V_O defect in the interface region of a-SiO2 on a-InGaZnO4, 1.2 Å into the amorphous InGaZnO4 from interface 2, at a site bonded to 3 In / TASK (remark: one site in one model; a metastable level in HSE06; includes a wider rearrangement of the stack; not converged with the cell's size; a lower structure may be missing; the same calculation in HSE06 missed its lab check) / trap energy ET − EV for the +2/+1 transition, with respect to the a-InGaZnO4 valence band 1.02 eV
near-interfacial O_i defect in an a-Al2O3/a-InGaZnO4 stack, 0.5 Å into the amorphous InGaZnO4 from interface 1, bonded to 1 O at charge +2, bonded to 2 Ga + 1 Zn at charge -2 / TASK (remark: one site in one model; one charge is only metastable; the glass itself may hold the carrier; includes a wider rearrangement of the stack; the defect moves or rebonds away from this site; not converged with the cell's size; the same calculation in HSE06 missed its lab check) / trap energy ET − EV for the -1/-2 transition, with respect to the a-InGaZnO4 valence band -0.05 eV